PBEsol predicts that Li_Au in Pd2NiAu in P4/mmm (1 in every 8 substituted) has an average DOS within approximately ±0.4 eV of the Fermi level of 1.128 states/eV per atom, a total spin moment per cell of 10.28 Bohr magnetons and a highest spin moment of any atom of 0.861 Bohr magnetons. HSE06 gives Pb5STe4(11-20) in R-3m (film 6.7 angstroms in thickness) an electron affinity of 4.17 eV. PBEsol predicts that Er_Gd in A-gadolinium sesquioxide (1 in every 12 substituted) has an a-axis length of 3.696 Å, a lattice parameter c of 5.825 Å, an average distance from the dopant site to its 7 nearest neighbors of 2.361 Å and a volume change per atom of -0.520 %. PBEsol+SOC predicts that a freestanding sheet of FePd2O6 has a highest spin moment of any atom of 1.803 Bohr magnetons and a maximum absolute m_orb over all atomic sites of 0.086 Bohr magnetons. MS-PBEl gives Ta5Al6 in Cmmm (remark: doubtful: it includes the strain energy of another functional's geometry) a heat of formation of -0.17 eV atom⁻¹. PBEsol predicts that CdZn3Se2Te2(010) in Cm (film 8.4 angstroms in thickness) has a valence band maximum below the vacuum level of 5.55 eV. r²SCAN gives Zn_Ag in AgCd2InSe4 in I-42m (1 in every 4 substituted) an a-axis length of 6.124 Å, a lattice parameter c of 12.14 Å, an average distance from the dopant site to its 4 nearest neighbors of 2.509 Å and a volume change per atom of -0.017 %. r2SCAN+rVV10 gives a neutral Co vacancy (site 7 of 7) in PdCo7Si2Ge2 in Pm (24-atom cell) an average DOS within approximately ±0.4 eV of the Fermi level of 0.549 states/eV per atom, a spin polarization ratio near the Fermi energy of -32.96 %, a total spin moment per cell of 10.77 Bohr magnetons and a highest spin moment of any atom of 1.779 Bohr magnetons. r²SCAN predicts that CdSn2Te3 in I4/mmm has an a-axis length of 4.442 Å and a lattice parameter c of 18.75 Å. r²SCAN gives Ga3Al2P3Sb2 in R3m an average volume per atom of 23.7 A^3/atom. SevenNet-l3i5 (machine-learned potential) predicts that V8Ga4BC3 in R3m has an average volume per atom of 12.2 A^3/atom. vdW-DF-cx gives Zn2SiF8(100) in C2/m (film 8.7 angstroms in thickness) a valence band maximum below the vacuum level of 8.37 eV. PET-OMat-S (machine-learned potential) predicts that WCo4 in I4/m has an average volume per atom of 11.6 A^3/atom. HSE06 predicts that Sc2NiAs(010) in Amm2 (film 5.5 angstroms in thickness) has an electron work function of 3.96 eV. PBEsol gives MgCoZn12 in C2/m an average volume per atom of 14.1 A^3/atom. r²SCAN gives the (010) facet of Fe2P2O7 (iron(II) diphosphate) in C2/m (film 8.0 angstroms in thickness) a net magnetic moment μ of 0.73 μB per atom.